[r²SCAN+rVV10] clean TiN (100) facet, reaction C4H7O2* → C4H7O* + O* at a full inhibitor layer of butanoic acid (bound by nPrCOOH → C4H7O2* + ½ H2; 5.6 per nm²), supercell area of 1.78 nm²: Bader charge of the reacting Ti atom at the transition state = 1.93 e, Bader charge of the reacting C atom at the transition state = 0.67 e, Bader charge of the reacting O atom at the transition state = -0.93 e